Y3ScSb4 (No. 65) | r²SCAN+rVV10 | second-order elastic constant C11 118 GPa | second-order elastic constant C12 20.3 GPa | second-order elastic constant C13 62.2 GPa | second-order elastic constant C22 161 GPa | second-order elastic constant C23 20.2 GPa | second-order elastic constant C33 119 GPa
ZnGa2Se2S2 (No. 1) | r²SCAN shifted to the HSE06 gap | refractive index n (λ → ∞) 2.46 | optical permittivity ε_opt 6.03 | index of refraction at 589 nm 2.60 | long-wavelength birefringence 0.028 | optical birefringence at 589 nm 0.041 | V-number 13
Ca3Au5 (No. 189) | r2SCAN | R at λ = 450 nm 55 % | R at λ = 550 nm 55 % | R at λ = 633 nm 57 % | R at λ = 650 nm 58 %
Mg2Cu3Al (No. 194) | r2SCAN | DOS at the Fermi level 0.27 per eV per atom
Ra3TeSe2 (No. 164) | r²SCAN+rVV10 shifted to the HSE06 gap | direct absorption onset at α = 1 μm⁻¹ 2.88 eV | calculated absorption onset energy minus bandgap 0.22 eV | direct absorption onset at α = 10 μm⁻¹ 3.25 eV | α_direct at λ = 589 nm 0.00 per μm | limiting efficiency of a 0.5-micrometre-thick solar cell based on the direct absorption spectrum 5.5 %
Sr2Cu4BiSb3 (No. 115) | r2SCAN | PDOS(E_F) of strontium 4d orbitals per eV per atom of Sr 0.19 | PDOS(E_F) of copper 3d orbitals per eV per atom of Cu 0.13 | PDOS(E_F) of bismuth 6s orbitals per eV per atom of Bi 0.036 | PDOS(E_F) of bismuth 6p orbitals per eV per atom of Bi 0.52 | PDOS(E_F) of antimony 5s orbitals per eV per atom of Sb 0.031 | PDOS(E_F) of antimony 5p orbitals per eV per atom of Sb 0.41
NiAl3 (Cmcm) | r2SCAN | formation energy from the elements -0.36 eV per atom; vs experiment: NiAl3 (orthorhombic, Pnma): formation enthalpy -0.39 eV/atom (298 K)
Al2TeSCl2 (No. 8) | r²SCAN+SOC | valence-band spin splitting Δ_v 21 meV | valence-band spin-splitting coefficient α 0.62 eV Å | conduction-band spin splitting 0.00 meV | k-linear conduction-band spin-splitting coefficient 0.14 eV Å
Ca4RuIn (No. 15) | r2SCAN | absolute value of eQV_zz/h at the indium nucleus 143 MHz | highest nuclear quadrupole resonance frequency of indium 23.7 MHz
CaHg3 (P63/mmc) | r2SCAN (remark: metallic, and in good metals electrons carry most of the heat) | ratio of bulk modulus to shear modulus 4.74 | longitudinal sound velocity v_L 2.28 km/s | shear wave velocity 0.92 km/s | average sound velocity 1.05 km/s | Debye temperature θ_D 107 K | minimum lattice thermal conductivity 0.27 W m-1 K-1
ikaite (CaCO3·6H2O) | r²SCAN+rVV10 | ⟨V_Bader⟩(Ca) 11.7 Å3 | ⟨V_Bader⟩(H) 1.7 Å3 | ⟨V_Bader⟩(C) 3.0 Å3 | ⟨V_Bader⟩(O) 16.0 Å3
Rb2RhSe2 (No. 71) | r²SCAN+rVV10 | m_e*[100] 1.1 m0 | m_e* along b 4.6 m0 | m_e* along c 5.7 m0
C16H12CoN6S2 (No. 15) | r²SCAN+rVV10 | electron band mass 36.00 m0
TiV2C3 (No. 12) | r2SCAN | interband contribution to ε_2 at 0.5 eV 56 | interband contribution to ε_2 at 0.75 eV 24 | interband contribution to ε_2 at 1 eV 15 | interband contribution to ε_2 at 1.25 eV 15 | interband contribution to ε_2 at 1.5 eV 13 | interband contribution to ε_2 at 2 eV 17
MnCr2NbO8 (No. 65) | r²SCAN+U | magnetic moment 0.00 μ_B/atom
Mg3Fe3O8 (R-3m) | r²SCAN+U | EFG tensor eigenvalue V_zz for Mg -0.99 ×10²¹ V/m² | Mg-site field-gradient asymmetry parameter 0.49 | absolute value of eQV_zz/h at the magnesium nucleus 4.78 MHz | highest nuclear quadrupole resonance frequency of magnesium 1.37 MHz
Y6P2NS3 (No. 12) | r2SCAN | volume-specific absorption cross-section σ_abs/V of a small sphere in H₂O (400–700 nm) 14 μm²/μm³ | volume-specific absorption cross-section σ_abs/V of a small sphere in H₂O (700–1350 nm) 25 μm²/μm³
C10H18Cl2CoN6 (No. 2) | r²SCAN+rVV10 | distance between the nearest nitrogen and hydrogen atoms 1.02 Å | distance between the nearest carbon and hydrogen atoms 1.09 Å | distance between the nearest carbon and nitrogen atoms 1.34 Å | closest C–C contact distance 1.39 Å | distance between the nearest cobalt and nitrogen atoms 1.97 Å | distance between the nearest cobalt and chlorine atoms 2.23 Å
Ba2YCu5S6 (No. 12) | r2SCAN | volume 20.2 Å³/atom
Ca2IrPt3Ga4 (No. 115) | r2SCAN (remark: metallic, and in good metals electrons carry most of the heat) | ratio of bulk modulus to shear modulus 3.65 | longitudinal sound velocity v_L 4.04 km/s | shear wave velocity 1.81 km/s | average sound velocity 2.04 km/s | Debye temperature θ_D 230 K | minimum lattice thermal conductivity 0.61 W m-1 K-1
Ni2CuAuZn4 (No. 166) | r2SCAN | number of electrons in occupied 3d states per Ni atom 9.1 | Ni 3d-band center vs. E_F (occupied states) -1.57 eV | number of electrons in occupied 3d states per Cu atom 9.8 | Cu 3d-band center vs. E_F (occupied states) -3.38 eV | number of electrons in occupied 5d states per Au atom 9.7 | Au 5d-band center vs. E_F (occupied states) -5.59 eV
AcCuSb2 (P4/nmm) | r²SCAN+rVV10 | interband contribution to ε_2 at 3 eV 19 | interband contribution to ε_2 at 5 eV 8.6
LaHfNbN3 (No. 11) | r2SCAN | interband contribution to ε_2 at 3 eV 9.9 | interband contribution to ε_2 at 5 eV 5.8
Cs2LaNdSe4 (No. 10) | r²SCAN+rVV10 | EFG tensor eigenvalue V_zz for La 4.33 ×10²¹ V/m² | La-site field-gradient asymmetry parameter 0.07 | absolute value of eQV_zz/h at the lanthanum nucleus 21.6 MHz | highest nuclear quadrupole resonance frequency of lanthanum 4.62 MHz